Computed values

the gas-phase protolysis TaH3Cp2 + HI → TaH3CpI + CpH was studied in r2SCAN-D4 on a saddle from the learned potential OrbMol-v2 (remark: not checked against measurements; DFT didn't confirm this saddle), where its TS electronic energy relative to the isolated reactants (singlet surface, step 1 of 2) equals 81.4 kJ mol⁻¹ and its TS electronic energy relative to the isolated reactants (singlet surface, step 2 of 2) equals 125.6 kJ mol⁻¹.

Within r2SCAN-D4 on a saddle from the learned potential OrbMol-v2, the gas-phase reaction CoCp(CO) + Si(OH)3(Si(OH)3) → Co(Si(OH)3)2Cp(CO) (second reactant: a molecular model of an oxygen vacancy, which is an Si-Si bond; surface modeled: silica) (remark: not checked against measurements; DFT didn't confirm this saddle) is found to have a transition-state electronic energy relative to the separated reactants, triplet path, step 2 of 2 of -42.9 kJ mol⁻¹.

Within ωB97M-V on a saddle from the learned potential OrbMol-v2, the gas-phase ligand exchange Pt(MeCp)(CH3)3 + GeH4 → PtH(MeCp)(CH3)2 + GeH3CH3 (remark: not checked against measurements; DFT didn't confirm this saddle) is found to have an Eel(TS) − ΣE_el(isolated reactants) for the singlet path of 148.0 kJ mol⁻¹.

Within ωB97M-V on a saddle from the learned potential OrbMol-v2, the reaction of Ir(CH₃O)F₅ with CH₃OH to form Ir(CH₃O)₂F₄ and HF in the gas phase (remark: not checked against measurements; DFT didn't confirm this saddle; strong spin-orbit coupling is left out) is found to have a transition-state electronic energy relative to the separated reactants (quartet path, step 1 of 2) of 11.7 kJ/mol.

the gas-phase ligand exchange Ga(C2H5)3 + In(CH3)3 → Ga(C2H5)2(CH3) + In(C2H5)(CH3)2 was studied in PBE0-D3(BJ) on a saddle from the learned potential OrbMol-v2 (remark: not checked against measurements; DFT didn't confirm this saddle), where its Eel(TS) − ΣE_el(isolated reactants) for the singlet path equals -43.4 kJ mol⁻¹.

the gas-phase ligand exchange Ti(CH3)3Cl + Al(CH3)3 → Ti(CH3)4 + Al(CH3)2Cl was studied in PBE0-D3(BJ) on a saddle from the learned potential OrbMol-v2 (remark: not checked against measurements; DFT didn't confirm this saddle), where its Eel(TS) − ΣE_el(isolated reactants) for the singlet path equals -43.7 kJ mol⁻¹.

Within r2SCAN-D4 on a saddle from the learned potential OrbMol-v2, the gas-phase abstraction Ni(EtCp)2 + OH → Ni(cyclo[C(CH2CH2)CHCHCHCH])(EtCp) + H2O (remark: not checked against measurements; DFT didn't confirm this saddle) is found to have an electronic energy of the doublet transition state relative to the separated reactants of -11.3 kJ mol⁻¹.

Within r2SCAN-D4 on a saddle from the learned potential OrbMol-v2, the gas-phase oxygen transfer Rh(hfac)(CO)2 + N2O → RhO(hfac)(CO)2 + N2 (hfac: hexafluoroacetylacetonate) (remark: not checked against measurements; DFT didn't confirm this saddle; a far lower saddle may exist) is found to have an Eel(TS) − ΣE_el(isolated reactants) for the singlet path of 181.7 kJ mol⁻¹.

the gas-phase F/N(CH₃)₂ exchange between IrF₆ and Al(N(CH₃)₂)3 yielding Ir(N(CH₃)₂)F₅ and Al(N(CH₃)₂)2F was studied in ωB97M-V on a saddle from the learned potential OrbMol-v2 (remark: not checked against measurements; DFT didn't confirm this saddle; strong spin-orbit coupling is left out), where its transition-state electronic energy relative to the separated reactants (quartet path, step 1 of 2) equals -322.5 kJ/mol and its transition-state electronic energy relative to the separated reactants (quartet path, step 2 of 2) equals -311.8 kJ/mol.

the gas-phase oxygen transfer Ru(CH3)Cp(CO) + N2O → RuO(CH3)Cp(CO) + N2 was studied in ωB97M-V on a saddle from the learned potential OrbMol-v2 (remark: not checked against measurements; DFT didn't confirm this saddle; a far lower saddle may exist), where its transition-state electronic energy relative to the separated reactants, triplet path, step 2 of 2 equals 48.0 kJ mol⁻¹.

Within PBE0-D3(BJ) on a saddle from the learned potential OrbMol-v2, the gas-phase oxidative addition CoCl2 + HI → CoHCl2I (remark: not checked against measurements; DFT didn't confirm this saddle) is found to have a transition-state electronic energy relative to the separated reactants (quartet path) of 162.9 kJ/mol.

Within PW6B95-D3(BJ) on a saddle from the learned potential OrbMol-v2, the gas-phase ligand-exchange reaction RhH₂Cl + BH₃ → RhH₃ + BH₂Cl (remark: not checked against measurements; DFT didn't confirm this saddle) is found to have an Eel(TS) − ΣE_el(isolated reactants) for the singlet path of -108.1 kJ mol⁻¹.